r²SCAN gives orthorhombic BaSi6ON8 [Imm2, No. 44] an electron effective mass m_e* along the b direction of 0.79 m0, a m_e* along c of 1.0 m0 and an a-axis electron effective mass of 1.4 m0.

r²SCAN gives orthorhombic Li2TlF5 [Cmcm, No. 63] an a-axis electron effective mass of 0.75 m0, a m_e* along c of 0.76 m0 and an electron effective mass m_e* along the b direction of 1.1 m0.

r²SCAN predicts that tetragonal CuHgF4 [I4/mcm, No. 140] has a m_n* parallel to the (001) plane of 0.47 m0 and a m_e* along c of 0.49 m0.

r2SCAN+rVV10 gives trigonal Cs2RbBi2Br9 [P321, No. 150] a m_n* parallel to the (001) plane of 0.39 m0 and a m_e* along c of 0.83 m0.

r²SCAN predicts that tetragonal Na2CaSbH [P4/mmm, No. 123] has a m_n* parallel to the (001) plane of 0.48 m0 and a m_e* along c of 0.44 m0.

r2SCAN+U predicts that tetragonal MnGaTaO6 [P42nm, No. 102] has a m_n* parallel to the (001) plane of 0.82 m0 and a m_e* along c of 1.9 m0.

r2SCAN+rVV10 predicts that monoclinic ZnC4N2S4O8F12 [P21/c, No. 14] has an electron effective mass m_e* along the b direction of 6.0 m0, a m_n* at 5° to the bc-plane normal of 22 m0 and an effective mass of electrons at an angle of 5° to the crystallographic c axis of 37 m0.

r2SCAN+rVV10 gives triclinic C10H10FNO3S [P-1, No. 2] an effective mass of electrons at an angle of 14° to the crystallographic c axis of 3.6 m0, a conduction-band effective mass 17° off the ac-plane normal of 9.6 m0 and a m_n* at 3° to the bc-plane normal of 13 m0.

r2SCAN+rVV10 predicts that Cs3TlW2S8 [P-3m1] has a m_n* parallel to the (001) plane of 1.2 m0 and a m_e* along c of 2.1 m0.

r²SCAN predicts that rhombohedral Rb2BaCr2O8 [R-3m, No. 166] has a m_n* parallel to the (001) plane of 4.7 m0 and a m_e* along c of 4.4 m0.

r2SCAN+rVV10 gives EuSnI4 [C2/m] an electron effective mass m_e* along the b direction of 0.23 m0, an electron effective mass along a direction 19° from [100] of 0.71 m0 and an effective electron mass at 19° to the ab-plane normal of 1.7 m0.

r2SCAN+rVV10 predicts that rhombohedral KAcPo2 [R-3m, No. 166] has a m_n* parallel to the (001) plane of 0.42 m0 and a m_e* along c of 0.61 m0.

r2SCAN+rVV10 gives monoclinic RbCd3Cl7 [C2/m, No. 12] an electron effective mass m_e* along the b direction of 0.34 m0, an electron effective mass along a direction 11° from [10−1] of 0.42 m0 and an electron effective mass along a direction 7° from [101] of 0.47 m0.

r²SCAN predicts that CsAsOF4 [P21/c] has an effective mass of electrons at an angle of 13° to the crystallographic c axis of 0.77 m0, an electron effective mass m_e* along the b direction of 0.90 m0 and a m_n* at 13° to the bc-plane normal of 0.98 m0.

r2SCAN+rVV10 predicts that tetragonal HgBr [I4/mmm, No. 139] has a m_n* parallel to the (001) plane of 0.86 m0 and a m_e* along c of 0.16 m0.

r2SCAN+U predicts that trigonal TlFeMo2O8 [P-3m1, No. 164] has a m_n* parallel to the (001) plane of 2.2 m0 and a m_e* along c of 43 m0.

r²SCAN gives monoclinic Ba2AcSbO6 [C2/m, No. 12] an effective electron mass at 13° to the ab-plane normal of 0.41 m0, an electron effective mass m_e* along the b direction of 0.42 m0 and an electron effective mass along a direction 13° from [100] of 0.45 m0.

r2SCAN+rVV10 predicts that CdCN3H6Br3 [C2/c] has an electron effective mass m_e* along the b direction of 0.42 m0, an electron effective mass along a direction 5° from [101] of 0.47 m0 and an electron effective mass along a direction 6° from [10−1] of 0.58 m0.

r2SCAN+U gives rhombohedral ZnMn3O7 [R-3, No. 148] a m_n* parallel to the (001) plane of 1.7 m0 and a m_e* along c of 2.2 m0.

r²SCAN gives tetragonal Hf2Pd2InSb [I-42d, No. 122] a m_n* parallel to the (001) plane of 0.53 m0 and a m_e* along c of 0.61 m0.

r²SCAN predicts that orthorhombic ScAsSe [Pnma, No. 62] has an a-axis electron effective mass of 0.37 m0, an electron effective mass m_e* along the b direction of 0.59 m0 and a m_e* along c of 0.64 m0.

r²SCAN predicts that trigonal NaPbCuF6 [P312, No. 149] has a m_n* parallel to the (001) plane of 6.5 m0 and a m_e* along c of 4.4 m0.

r2SCAN+rVV10 predicts that tetragonal Tl5Se2Br [I4/mcm, No. 140] has a m_n* parallel to the (001) plane of 0.28 m0 and a m_e* along c of 0.18 m0.

r2SCAN+rVV10 predicts that rhombohedral KTlAg2Br6 [R3, No. 146] has a m_n* parallel to the (001) plane of 0.45 m0 and a m_e* along c of 0.82 m0.